Computed values

vacuum-separated Hf₀.₅Zr₀.₅O₂ (100) slab containing 6 cation planes and constructed from the non-centrosymmetric orthorhombic structure (space group Pca2_1), polar axis c, Hf and Zr in alternate planes, 1×2 cell, bare, doped with 1 Ta for Hf and 1 N for O per 51 Å² cell, dopants in the outermost cation layer at the face with the lower vacuum level before doping; one-shot HSE06 on r²SCAN+rVV10 orbitals and geometries (remark: not checked against measurements; the doped film is only metastable; the k-mesh can miss a band edge); ionisation energy (face with the higher vacuum level before doping) 8.36 eV; ionisation energy (face with the lower vacuum level before doping) 7.92 eV; electron affinity (face with the higher vacuum level before doping) 3.69 eV; electron affinity (face with the lower vacuum level before doping) 3.25 eV; theoretical band gap (counting any surface states) 4.7 eV
vacuum-separated ZrO₂ (010) slab containing 6 cation planes and constructed from the non-centrosymmetric orthorhombic structure (space group Pca2_1), polar axis c, 2×1 cell, bare, doped with 1 Si for Zr per 54 Å² cell, dopants in the outermost cation layer; r²SCAN+rVV10 (remark: not checked against measurements; the k-mesh can miss a band edge); ionisation energy (face near the dopants) 7.87 eV; ionisation energy (far face) 7.99 eV; electron affinity (face near the dopants) 3.81 eV; electron affinity (far face) 3.93 eV; theoretical band gap (counting any surface states) 4.1 eV
vacuum-separated HfO₂ (100) slab containing 6 cation planes and constructed from the non-centrosymmetric orthorhombic structure (space group Pca2_1), polar axis c, 1×2 cell, bare, doped with 1 Be for Hf and 1 O vacancy per 51 Å² cell, dopants in the middle layers; r²SCAN+rVV10 (remark: not checked against measurements; the doped film is only metastable; the k-mesh can miss a band edge); ionisation energy (face with the higher vacuum level) 7.68 eV; ionisation energy (face with the lower vacuum level) 7.52 eV; electron affinity (face with the higher vacuum level) 3.51 eV; electron affinity (face with the lower vacuum level) 3.35 eV; theoretical band gap (counting any surface states) 4.2 eV
free-standing (111) slab of monoclinic (P21/c) ZrO₂ with 6 cation layers, bare, doped with 2 Gd for Zr and 1 O vacancy per 49 Å² cell, dopants in the middle layers; one-shot HSE06 on r²SCAN+rVV10 orbitals and geometries (remark: not checked against measurements; the k-mesh can miss a band edge; 4f levels left out); ionisation energy (face with the higher vacuum level) 7.86 eV; ionisation energy (face with the lower vacuum level) 7.61 eV; electron affinity (face with the higher vacuum level) 2.70 eV; electron affinity (face with the lower vacuum level) 2.45 eV; theoretical band gap (counting any surface states) 5.2 eV
a free-standing (001) film of 6 cation layers cut from antipolar orthorhombic (Pbca) HfO2, indexed on a 10.0 × 5.2 × 5.0 Å cell, bare, doped with 2 N for O and 1 O vacancy per 52 Å² cell, dopants in the middle layers; r²SCAN+rVV10 (remark: not checked against measurements; the k-mesh can miss a band edge); ionisation energy (face with the higher vacuum level) 7.08 eV; ionisation energy (face with the lower vacuum level) 4.77 eV; electron affinity (face with the higher vacuum level) 4.47 eV; electron affinity (face with the lower vacuum level) 2.16 eV; theoretical band gap (counting any surface states) 2.6 eV
vacuum-separated ZrO₂ (101) slab containing 8 cation planes and constructed from the non-centrosymmetric orthorhombic structure (space group Pca2_1), polar axis c, 1×2 cell, with 3 × (F⁻ added on the positive face and O replaced by F on the negative face) per 74 Å² cell; one-shot HSE06 on r²SCAN+rVV10 orbitals and geometries (remark: this method missed its lab check; the k-mesh can miss a band edge); ionisation energy (from the bulk band edge, polarization's negative face) 8.08 eV
vacuum-separated Hf₀.₅Zr₀.₅O₂ (101) slab containing 6 cation planes and constructed from the tetragonal structure (space group P42/nmc), indexed on a 3.6 × 3.6 × 5.2 Å cell, Hf and Zr in alternate planes, with 2 H2O taken up on each face, doped with 2 N for O and 1 O vacancy per 45 Å² cell, dopants in the second cation layer at the face with the higher vacuum level before doping; r²SCAN+rVV10 (remark: not checked against measurements; includes a lasting rearrangement of the host; sensitive to the arrangement of H; the k-mesh can miss a band edge); ionisation energy (face with the higher vacuum level before doping) 5.49 eV; ionisation energy (face with the lower vacuum level before doping) 6.29 eV; electron affinity (face with the higher vacuum level before doping) 1.79 eV; electron affinity (face with the lower vacuum level before doping) 2.60 eV; theoretical band gap (counting any surface states) 3.7 eV
isolated TiO₂(101) slab of 6 cation layers cleaved from bulk anatase (I41/amd), 2×1 cell, bare, doped with 1 Ce for Ti per 39 Å² cell, dopants in the second cation layer; one-shot HSE06 on r²SCAN+rVV10 orbitals and geometries (remark: not checked against measurements; the k-mesh can miss a band edge); ionisation energy (face near the dopants) 8.38 eV; ionisation energy (far face) 8.39 eV
isolated TiO₂(101) slab of 6 cation layers cleaved from bulk anatase (I41/amd), 2×1 cell, bare, doped with 1 Ta for Ti and 1 N for O per 39 Å² cell, dopants in the outermost cation layer; r²SCAN+rVV10 (remark: not checked against measurements; the k-mesh can miss a band edge); ionisation energy (face near the dopants) 7.46 eV; ionisation energy (far face) 7.55 eV; electron affinity (face near the dopants) 4.99 eV; electron affinity (far face) 5.08 eV; theoretical band gap (counting any surface states) 2.5 eV
a free-standing (0001) film of 8 cation layers cut from hexagonal (P-3m1) La2O3, indexed on a 3.9 × 3.9 × 6.1 Å cell, bare; HSE06 on r²SCAN+rVV10 geometries (remark: not checked against measurements; the k-mesh can miss a band edge); ionisation energy (mean of both faces) 6.32 eV; electron affinity (mean of both faces) 1.02 eV; theoretical band gap (counting any surface states) 5.3 eV
a free-standing (001) film of 6 cation layers cut from monoclinic (P21/c) Hf0.5Zr0.5O2, Hf and Zr in alternate planes, 2×1 cell, bare, doped with 2 Y for Hf and 1 O vacancy per 53 Å² cell, dopants in the outermost cation layer at the face with the lower vacuum level before doping; one-shot HSE06 on r²SCAN+rVV10 orbitals and geometries (remark: not checked against measurements; the k-mesh can miss a band edge); ionisation energy (face with the higher vacuum level before doping) 8.60 eV; ionisation energy (face with the lower vacuum level before doping) 7.43 eV; electron affinity (face with the higher vacuum level before doping) 3.50 eV; electron affinity (face with the lower vacuum level before doping) 2.33 eV; theoretical band gap (counting any surface states) 5.1 eV
freestanding GaN thin film with (0001) orientation and 6 cation layers derived from the wurtzite structure (P63mc), 2×2 cell, with 3 × (OH⁻ added on the positive face and H⁺ added on the negative face) per 35 Å² cell; one-shot HSE06 on r²SCAN+rVV10 orbitals and geometries (remark: not checked against measurements; sensitive to the arrangement of H; the k-mesh can miss a band edge); ionisation energy (polarization's positive face) 5.69 eV; electron affinity (polarization's positive face) 2.59 eV